{"compound": "CrSe4Ta3Te4", "system": "two-dimensional crystal", "method": "r2SCAN", "remark": "not the ground state; doubtful: it includes the strain energy of another functional's geometry", "alloy formation energy referenced to the corresponding Ta3CrSe8 and Ta3CrTe8 sheets [meV atom⁻¹]": 5.017}